* RbScO2 in P4/nmm, at 3 GPa: DFT (r2SCAN) enthalpy with the P63/mmc phase taken as zero 68.01 meV atom⁻¹